BaLaCuS₃ (Cmcm, no. 63) | PBEsol | hole mass (harmonic mean over directions) 0.690 m_e
PbLa₂O₄ (Cmcm, no. 63) | HSE06 | theoretical smallest direct gap 4.054 eV
Sm₂O₂Se (P-3m1, no. 164) | r²SCAN | largest spin moment on one atom 4.881 μB
SrCdS₂O₈ (R-3, no. 148) | PBEsol (remark: without LO-TO splitting) | highest zone-center phonon frequency 1122 cm-1
AuSbAs (P2₁3, no. 198), lattice fixed to that of AuBiAs | r²SCAN | mean distance to the nearest neighbour 2.690 Å | mean distance from the Sb site to its 4 nearest neighbours 2.784 Å
InAlSbAs (P3m1) | r²SCAN | bulk modulus 57 GPa
NbTaV2C4 (C2/m) | PET-OMat-S (machine-learned potential) | lowest optical phonon at the zone centre (negative if imaginary) 119.0 cm⁻¹
PbMnCdF6 (P312) | PET-OMat-S (machine-learned potential) (remark: without LO-TO splitting) | highest zone-center phonon frequency 387 cm-1
Ni2Ag2Cu3Al3 (Cm), at 12 GPa | r²SCAN | theoretical band gap 0.00 eV
Ta₂Ru₄CoNi (P4/mmm, no. 123) | r²SCAN | formation energy -0.21 eV/atom
LiLuCl4 (I41/a) | r²SCAN | mean electron effective mass 1.97 m_e
Y5C (R-3m), -1.2% uniaxial strain along [1-100] | r²SCAN | volume 28.2 Å³/atom
V5Ru3 (P4/mmm) | HSE06 | density of states within about 0.2 eV of the Fermi level 0.710 states/eV per atom
Sr₂CuO₃ (Immm, no. 71), ε_biax = +3% in the (100) plane | r²SCAN | longest distance from Sr to its first shell of neighbours 2.664 Å | strain normal to the (100) plane -1.675 %
Y2Co4Si3P (P4mm), -2% uniaxial strain along [110] | PET-OMat-S (machine-learned potential) | volume 14.3 Å³/atom
Ag2CdSiSe2Te2 (Pm) | TM (remark: doubtful: it includes the strain energy of another functional's geometry) | energy relative to the Fmm2 order -3.049 meV/atom